1. AbA-BcB-CbC-stacked 3-layer WS2, sites lettered from the bottom, anions in capitals: HSE06 on r2SCAN+rVV10 geometries (remark: not checked against measurements) valence band edge E_v at the zone centre relative to the vacuum above the top surface -5.619 eV, projected weight of the highest-energy valence band state on layer 1 from the bottom 20 %, projected weight of the highest-energy valence band state on layer 2 from the bottom 58 %, projected weight of the highest-energy valence band state on layer 3 from the bottom 22 %, E_CBM(K) − E_vac (top side) -3.852 eV, proportion of the conduction-band-edge state localised in layer 1 from the bottom 100 %
2. 4-layer stack of BN in Ab Ba Ac Ca stacking, sites lettered from the bottom, anions in capitals: r2SCAN+rVV10 (remark: not checked against measurements) energy of the top of the valence band measured from the vacuum level on the upper side, at 0.95 of the distance from Γ to K -5.970 eV, projected weight of the highest-energy valence band state on layer 1 from the bottom 61 %, projected weight of the highest-energy valence band state on layer 2 from the bottom 38 %, projected weight of the highest-energy valence band state on layer 3 from the bottom 1 %, projected weight of the highest-energy valence band state on layer 4 from the bottom 0.00 %, E_C(M) − E_vac,top -1.163 eV
3. 5-layer stack of WSe2 in AbA BcB CaC AbA CaC stacking, sites lettered from the bottom, anions in capitals: HSE06 on r2SCAN+rVV10 geometries (remark: not checked against measurements) valence band edge E_v at the zone centre relative to the vacuum above the top surface -5.235 eV, projected weight of the highest-energy valence band state on layer 1 from the bottom 2 %, projected weight of the highest-energy valence band state on layer 2 from the bottom 13 %, projected weight of the highest-energy valence band state on layer 3 from the bottom 36 %, projected weight of the highest-energy valence band state on layer 4 from the bottom 40 %, projected weight of the highest-energy valence band state on layer 5 from the bottom 10 %
4. a 3-layer stack of MoS2 in AbA BcB AbA stacking, sites lettered from the bottom, anions in capitals: rev-vdW-DF2 with spin-orbit coupling (remark: not checked against measurements) valence band edge E_v at the zone centre relative to the vacuum above the top surface -5.545 eV, projected weight of the highest-energy valence band state on layer 1 from the bottom 20 %, projected weight of the highest-energy valence band state on layer 2 from the bottom 61 %, projected weight of the highest-energy valence band state on layer 3 from the bottom 20 %, conduction band edge E_c at 0.53 of the Γ–K distance from the zone center, relative to the vacuum level on the upper side -4.505 eV, proportion of the conduction-band-edge state localised in layer 1 from the bottom 31 %